Simulation summary

a-Si$_3$N$_4$ with 4.3 NH$_2$/nm² and 4.3 NH/nm², MoO2Br2 adsorbed on a full inhibitor layer of acetic acid (bound by AcOH + NH2* → C2H3O2* + NH3; 4.3 per nm²), less one molecule per cell,, 1.16 nm² supercell by r2SCAN+rVV10 (remark: one patch of a glass that a learned potential made; the slab has a lower form) → d$_{min}$(O_molecule–H_surface) 2.21 Å, shortest Mo–O distance between the molecule and an inhibitor (Mo in the molecule, O in the inhibitor) 2.30 Å, d$_{min}$(Mo_molecule–N_surface) 2.24 Å, elevation of the precursor's Mo above the highest non-hydrogen atom of the undisturbed layer -0.8 Å, sum of the Bader net atomic charges over the adsorbed molecule -0.22 e
methylated amorphous SiO$_2$ with 2.8 Si-CH$_3$/nm² and 1.4 OH/nm² (model of SiOCH), methoxo(methyl)bis(methylcyclopentadienyl)hafnium adsorbed, 1.45 nm² supercell by r2SCAN+rVV10 (remark: one patch of a glass that a learned potential made; the slab may have a lower form) → d$_{min}$(O_molecule–H_surface) 1.61 Å, maximum Hf-O bond elongation upon adsorption 4 %, sum of the Bader net atomic charges over the adsorbed molecule 0.05 e